{"compound": "P diffusion along the Σ5 (001) twist GB in fcc Ir", "method": "DFT-r2SCAN", "remark": "this method missed its lab check", "E_seg relative to the most stable bulk Ir site (negative = bound) [eV]": -1.62}